DFT results

Task: estimate the DFT-r2SCAN result for an O vacancy plus H close to the interface between monoclinic-phase HfO2(001) and amorphous SiO2 (at a depth of 0.2 Å in monoclinic HfO2 from interface 1) (remark: one site in one model; not checked against measurements).
Answer: binding energy (positive if bound) relative to interstitial H 3.2 Å into the amorphous SiO2 (Fermi level at the CBM of monoclinic HfO2) 1.30 eV